| Compound | Space group | System | Functional | Remark | m_e* [m_0] |
|---|---|---|---|---|---|
| SnGe2O6 | C2 | same cell size and shape as SnSi2O6 | DFT (PBEsol) | - | 0.37 |
| HfTi3O8 | C2/m | +1.6% [001] uniaxial strain | GFN1-xTB (tight binding) | doubtful | 1.31 |
| Pb2HfTiO6 | P4/mmm | - | SCAN | doubtful | 0.79 |
| MgLaLuO4 | I4mm | at 6 GPa | DFT (PBEsol) | - | 0.52 |